Calculated properties

According to HSE06-D3(BJ)//r2SCAN+rVV10 with a ωB97M-V cluster correction, the etch step (*O)SiF(CH3)2 + H2O(g) → *OH + SiF(CH3)2(OH)(g) (H2O breaking the last Si-O back bond) on α-cristobalite SiO2(101) with 4.9 single silanols per nm² (1.63 nm² cell) (remark: r2SCAN+rVV10 missed its lab check on barriers) has an activation barrier (from the adsorbed state) of 1.63 eV, a transition-state energy (relative to the separated reactants) of 0.98 eV and a reverse barrier (from the adsorbed products) of 1.27 eV.
According to r2SCAN ΔSCF on r2SCAN+rVV10 geometries, an O atom (bonded to C, and to Mg of the surface; one of 2 alike) of intact adsorbed CoCp(CO)2 on pristine MgO (100) facet (adsorbed at a surface density of 0.71 × 10¹⁴ per cm²) (remark: not checked against measurements; less sure, as electrons probably drifted into a level that the hole pulls down) has a core-level O 1s binding-energy shift (relative to O bonded to C in gaseous CoCp(CO)2) of -0.33 eV and a final-state (screening) part of the O 1s shift (relative to O bonded to C in gaseous CoCp(CO)2) of -0.95 eV.
According to ωB97M-V//r2SCAN+rVV10, the reaction Ni(HCOO)* + F* + HCOOH(g) → Ni(HCOO)2* + HF(g) at a top Ni atom (originally bonded to 5 F) on (110) facet of NiF2 (simulation cell with a 1.20 nm² cross-section parallel to the surface) (remark: not checked against measurements) has a reaction energy of the ligand's uptake of -0.35 eV.
At the PBEsol on HSE06 geometries level, Mn on Ga's site next to a vacancy of N in wurtzite GaN [P63mc] (charge -1, spin 2, about C1 symmetry, nucleus: Mn with 3 N at 2.10 to 2.14 Å, part of the defect and with the most spin) (remark: may be spin-contaminated) shows a net spin on the atom (in its Voronoi cell) of 3.870 electrons.
According to HISS, an O vacancy near the interface of amorphous ZrO2 on amorphous SiO2 (1.4 Å into the amorphous SiO2 from interface 2, at a site bonded to 2 Si + 1 Zr) (remark: one site in one model; shallow levels aren't counted) has a stable charge with the Fermi level at the VBM of amorphous ZrO2 of 2 e and a stable charge with the Fermi level at the CBM of amorphous ZrO2 of -1 e.
At the r2SCAN ΔSCF level, an O atom (bonded to 1 Si at 1.70 Å, 2 Hf at 2.19 to 2.28 Å and 1 Zr at 2.33 Å; bonded to the added Si; 4.4 Å into the orthorhombic Hf0.5Zr0.5O2 from the electrode's outer plane that the polarization points towards) at Si on Zr's site (3.5 Å into the orthorhombic Hf0.5Zr0.5O2 from the electrode's outer plane that the polarization points towards) in a stack of orthorhombic-phase Hf0.5Zr0.5O2 layer contacted on both sides by W(001), with oxygen added at 6.0 atoms nm⁻² (remark: atoms' shifts narrowly missed their lab check; one small model of the interface; the stack has a lower, rebuilt form; atoms move off their sites) shows a core-level O 1s binding-energy shift (relative to the same atom without the defect) of 1.76 eV.
According to r2SCAN, an In atom (with a share of the trapped electrons; neighbours O at 2.05, 2.13 and 2.18 Å; nearest metal Ga at 2.58 Å; 2.48 Å from the defect) at an O vacancy holding one H (charge -1; as H on metal; the missing O was bonded to 3 In; nearest metals In at 1.8 Å, In at 2.3 Å, In at 2.5 Å, Zn at 2.9 Å and Ga at 3.0 Å) in amorphous indium gallium zinc oxide with an atomic ratio of In:Ga:Zn = 2:3:1 (remark: not checked against measurements; a learned potential made the glass; metals trap two of the electrons, and in HSE06 such forms are almost never as stable as charge +1; without the cell's charged background, about 0.2 eV higher per unit of positive charge; with the core hole its sign may differ) has an initial-state In 1s binding-energy shift (relative to its element's mean in the defect-free film) of -0.04 eV and an initial-state In 1s binding-energy shift (relative to the same atom without the defect) of 0.32 eV.
According to optB88-vdW//rev-vdW-DF2, the reaction ScCp3(g) + 9/2 SiH2I2(g) → ScSi(s) + 7/2 SiI2(g) + 15/2 C2H2(g) + 9/2 H2(g) + 2 I(g) (remark: this method missed its lab check, putting depositions too far uphill) has an electronic reaction energy of 24.76 eV, a reaction free energy with each gas at 1 bar (200 °C) of 15.31 eV, a reaction free energy with each gas at 1 bar (300 °C) of 13.54 eV and a reaction free energy with each gas at 1 bar (400 °C) of 11.76 eV.
According to r2SCAN+rVV10 on r2SCAN geometries, interstitial Ni in amorphous La2O3 (charge state +1, EF at midgap, averaged over the lowest-energy site of each cell) (remark: not checked against measurements; a learned potential made the glass; the glass settled further in some cells) has a solution energy (against bulk Ni) of 0.35 eV and a solution energy (against a free Ni atom) of -4.50 eV.
According to RPBE at r2SCAN's lattice, a F dopant on an O site paired with a Si dopant on a Hf site in hafnium zirconate [#7] (polar orthorhombic phase, Hf and Zr in alternate (001) planes, charge +1, at a 3-fold site of O, C1 symmetry, local vibrational mode: the 2nd highest of 3, mainly a stretch of O-Si) (remark: its lab check passed, but had no case like this) has a harmonic wavenumber of 906 cm-1.
At the RPBE//rev-vdW-DF2 level, an adlayer of CN on Al/Cu-terminated η2-CuAl(001) (axes b < c < a) (1.23 nm² of surface per periodic cell) (remark: not checked against measurements) shows a mean formation energy per adsorbate (0.8 per nm², against CH4(g), NH3(g) and H2(g)) of 2.33 eV and a mean formation energy per adsorbate (4.1 per nm², against CH4(g), NH3(g) and H2(g)) of 2.49 eV.
At the rev-vdW-DF2 with HSE06 band edges level, an I dopant on a Se site in B1 lead monoselenide (each chemical potential set to the energy per atom of the pure element) (remark: not checked against measurements) shows a formation energy with Fermi level in mid gap of 0.33 eV and a most stable charge with Fermi level in mid gap of 1 e.
According to r2SCAN, In_Al point defect close to the interface of amorphous Al2O3 on amorphous In3GaZn2O8 (4.5 Å from interface 2 in a-Al2O3, coordinated by 5 O) (remark: one site in one model; shallow levels aren't counted) has a stable charge across the gap of amorphous In3GaZn2O8 of 0.00 e.
At the r2SCAN+rVV10 on rescaled r2SCAN geometries level, an interstitial B atom in dititanium nitride [#136] (minimum-energy position, for B2H6 decomposing to dissolved B and free H2) (remark: not checked against measurements) shows a solution energy (without zero-point energy) of 0.58 eV and a solution energy (with zero-point energy from r2SCAN) of 0.25 eV.
At the HSE06 level, N on O's site near the interface of Al2O3 on Al0.25Ga0.75N(0001) (1.0 Å into the amorphous Al2O3 from interface 1, the Ga face, (0001), of Al0.25Ga0.75N against Al2O3, at a site bonded to 2 Al + 1 Ga) (remark: one site in one model) shows a net spin moment (charge state +3) of 2 μB, a length of the N atom's shortest bond, to O (charge state +3) of 1.232 Å, an intrinsic atomic orbital (IAO) charge of the N atom (charge state +3) of -0.11 e and a largest Hirshfeld spin of one atom, on N (charge state +3) of 1.02 μB.
At the r2SCAN level, an H atom (of a hydroxyl; nearest O at 0.966 and 2.24 Å; its O has Ga at 2.00 Å (which has 5 O), In at 2.38 Å (6 O)) at interstitial H (charge -1; as a hydroxyl; nearest metals Ga at 2.4 Å, Ga at 2.7 Å, Ga at 2.7 Å, In at 2.7 Å and In at 2.8 Å) in amorphous indium gallium zinc oxide with an atomic ratio of In:Ga:Zn = 1:3:2 (remark: such values missed their lab check, which had only other elements; a learned potential made the glass; metals trap two of the electrons, and in HSE06 such forms are almost never as stable as charge +1) shows a quadrupole coupling C_Q of ²H of 0.298 MHz and a field-gradient asymmetry η of 0.03.
At the LAK ΔSCF on r2SCAN geometries level, an O atom (neighbours Zn at 1.86 Å (which has 3 O), Ga at 1.87 Å (4 O), Ga at 1.89 Å (4 O); 3.33 Å from the defect) at an O vacancy (charge +2; the missing O was bonded to 2 In and 1 Ga; nearest metals In at 2.3 Å, In at 2.3 Å, Ga at 3.2 Å, Ga at 3.3 Å and Ga at 3.3 Å) in amorphous indium gallium zinc oxide with an atomic ratio of In:Ga:Zn = 1:1:2 (remark: not checked against measurements; a learned potential made the glass; includes a lasting rearrangement of the glass; without the cell's charged background, about 0.2 eV higher per unit of positive charge) shows a core-level O 1s binding-energy shift (relative to its element's mean in the defect-free film) of 1.00 eV.
According to r2SCAN, SrTiO3 in the cubic Pm-3m structure with 3.7% of the Ti atoms replaced by Ta (6.2×10²⁰ cm⁻³) (without spin-orbit coupling, periodic arrangement of neutral dopant atoms, undoped bulk r2SCAN cell dimensions) (remark: not checked against measurements; forms that distort the whole host were lower) has a shift on doping of the lowest level into which the valence band edge splits of -0.148 eV, a spectral weight of the lowest level into which the valence band edge splits of 10 %, a shift on doping of the second-lowest level into which the valence band edge splits of -0.034 eV and a spectral weight of the second-lowest level into which the valence band edge splits of 89 %.
At the PBE0-D3(BJ)//ωB97X-D3(BJ) level, the gas-phase dissociative electron attachment e⁻ + La(OAc)3 → La(OAc)2 + OAc⁻ (remark: not checked against measurements) shows a thermochemical threshold energy at 0 K of 2.70 eV.
According to r2SCAN, an O atom (of a hydroxyl; neighbours Ga at 1.87 Å (which has 4 O), In at 2.17 Å (5 O); H at 0.996 Å; 1.0 Å from the defect) at an O vacancy holding two H (charge +2; as one H on metal and a hydroxyl; the missing O was bonded to 1 Ga and 3 Zn; nearest metals Zn at 1.9 Å, Zn at 2.0 Å, Zn at 2.3 Å, Ga at 3.1 Å and Zn at 3.4 Å) in amorphous indium gallium zinc oxide with an atomic ratio of In:Ga:Zn = 2:1:3 (remark: not checked against measurements; a learned potential made the glass; without the cell's charged background, about 0.2 eV higher per unit of positive charge; with the core hole its sign may differ) has an initial-state O 1s binding-energy shift (relative to its element's mean in the defect-free film) of 0.97 eV and an initial-state O 1s binding-energy shift (relative to the same atom without the defect) of 1.02 eV.
According to HSE06 on r2SCAN geometries, a Zn atom (bonded to 4 O at 1.89 to 2.15 Å) in amorphous gallium-zinc oxide (1:2 Ga:Zn) (no defects, quench #7) (remark: such values missed their lab check; a learned potential made the glass) has a quadrupole coupling C_Q of ⁶⁷Zn of 27.8 MHz.
According to r2SCAN molecular dynamics, a recoiling W atom in WSe2 (2H polytype, bonded to 6 Se, 150-atom cell at 0 K, at r2SCAN+rVV10's lattice, kicked about 3° off the line of one of its bonds, away from that neighbour, 42° from pointing at a bonded neighbour, 47° from the c axis, on a line that passes 1.4 Å from the Se atom 3.9 Å ahead, one trajectory after a recoil of 24.8 eV) has a potential energy over the perfect crystal's (at 96.32 fs) of 18.59 eV, a potential energy over the perfect crystal's (at 143.34 fs) of 16.74 eV, a potential energy over the perfect crystal's (at 210.89 fs) of 17.13 eV, a potential energy over the perfect crystal's (at 320.12 fs) of 16.85 eV, a potential energy over the perfect crystal's (at 473.75 fs) of 14.95 eV and a potential energy over the perfect crystal's (at 706.25 fs) of 14.20 eV.
According to r2SCAN+rVV10//rev-vdW-DF2, the reaction Ni(tmeda)Cl2* + Al* → Ni(tmeda)Cl* + AlCl* on Al-terminated Ni2Al3(10-11) (tmeda: tetramethylethylenediamine) (remark: the same calculation in rev-vdW-DF2 missed its lab check; the barrier may be too low, as DFT didn't follow the whole path) has an activation barrier from the separately adsorbed reactants of 0.73 eV.
According to HISS, an O dopant on a N site paired with an interstitial H atom in beta-trisilicon tetranitride [#176] (3-fold Si-coordinated N site, mean distance 1.73 Å, total magnetic moment 0 μB for q = +2 and 1 μB for q = +1) (remark: one charge is never the lowest (negative U); the pair isn't bound at some charges; such values missed their lab check) has a relaxation energy (charge +2, from the geometry of charge +1) of 2.19 eV, a Huang Rhys factor (charge +2, from the geometry of charge +1) of 37, an effective phonon energy (charge +2, along the +2/+1 configuration coordinate) of 56 meV, an effective phonon energy (charge +1, along the +2/+1 configuration coordinate) of 43 meV and an emission width at 0 K (hole capture at charge +1) of 0.64 eV.
At the r2SCAN level, dissolved Li in MoP [P-6m2] (rich limits set by the pure elements or spontaneous vacancies, ignoring other compounds) (remark: this method missed its lab check; this route is in doubt) shows an equilibrium activation energy of diffusion by Mo vacancies, from its most stable site (Mo-rich) of 6.03 eV and an equilibrium activation energy of diffusion by Mo vacancies, from its most stable site (P-rich) of 4.61 eV.
At the PBEsol + Landauer transport level, Mg at the Σ11 (113)[1-10] symmetric tilt grain boundary in fcc Al (substitutional at Al site, 2.52 solute atoms/nm²) (remark: the same calculation in r2SCAN missed its lab check on pure metals' clean boundaries; may not be converged) shows a specific resistance added to the clean boundary's of 0.046 fΩ m², a specific resistance of 0.336 fΩ m², a mean electron reflection probability of 33.8 % and a Landauer conductance per area of 1.004 ×10¹⁵ S/m².
At the RPBE on r2SCAN geometries level, vacancy-mediated Ir diffusion in niobium(III) nitride [#187] (N sublattice, paired with V_N, rich limits at the elemental references or the onset of spontaneous vacancy formation, other compounds not considered) (remark: the same calculation in r2SCAN missed its lab check; diffusion in real samples may be far faster) shows an activation energy of diffusion with equilibrium vacancies (Nb-rich) of 3.88 eV and an activation energy of diffusion with equilibrium vacancies (N-rich) of 5.79 eV.
At the B3LYP-D4/C-PCM level, the aqueous cleavage of the W-O bond of WO2(OH)-OWO2OH (a cluster model of WO3) by F⁻ (4 further explicit waters, etchant at 1 mol/L, a path on which the metal first binds the new group) (remark: this method missed its lab check; the metal has fewer neighbors than in many solids, so may react far more easily than its film; the metal may hold too few waters; ωB97M-V's barriers on metals are below measured ones; forms with a further bridge, which can be much lower, were left out) shows a Gibbs energy rise at 25 °C (between the two points that set ωB97M-V's barrier) of 24.3 kJ/mol.
According to r2SCAN+rVV10, H-terminated Ge(111) (one H per top Ge atom) with 1.6 HCl per nm² adsorbed (simulation cell with a 1.25 nm² cross-section parallel to the surface) (remark: a rebuilt layer, which a real surface needn't reach) has a mean Bader charge before the modification (surface Ge bonded to 1 Cl of the added atoms) of 0.00 e, a mean Bader charge after the modification (surface Ge bonded to 1 Cl of the added atoms) of 0.43 e, a mean length of the intact back bonds to Ge before the modification (surface Ge bonded to 1 Cl of the added atoms) of 2.438 Å and a mean length of the intact back bonds to Ge after the modification (surface Ge bonded to 1 Cl of the added atoms) of 2.477 Å.
At the r2SCAN level, tantalum trialuminide [#139] (D0_22 structure) shows a Bader charge of Al (on the site beside 4 Ta and 8 Al) of 0.56 e, a Bader charge of Al (on the site beside 8 Al and 4 Ta) of 0.44 e and a Bader charge of Ta (on the site beside 12 Al) of -1.44 e.
At the r2SCAN on HSE06 geometries level, Zr on Al's site next to interstitial H in α-Al2O3 [R-3c] (charge -1, spin 1/2, about C1 symmetry, nucleus: Al with 6 O at 1.82 to 1.98 Å, 3.63 Å from the atom with the most spin) (remark: the isotropic part lacks core polarization) shows an isotropic ²⁷Al hyperfine coupling a of 19.2 MHz and an axial ²⁷Al hyperfine coupling b (A∥ = a + 2b) of 0.86 MHz.
According to r2SCAN, a Ga atom (bonded to 4 O; to 5 O without the defect; 2.65 Å from the defect) at interstitial H (charge -1; as H on metal; nearest metals In at 1.8 Å, In at 2.0 Å, Ga at 2.7 Å, In at 3.5 Å and In at 3.6 Å) in amorphous indium-gallium oxide (2:1 In:Ga) (remark: not checked against measurements; a learned potential made the glass; usually not the lowest form at this charge; includes a lasting rearrangement of the glass; without the cell's charged background, about 0.2 eV higher per unit of positive charge; with the core hole its sign may differ) has an initial-state Ga 1s binding-energy shift (relative to its element's mean in the defect-free film) of 0.09 eV and an initial-state Ga 1s binding-energy shift (relative to the same atom without the defect) of -0.42 eV.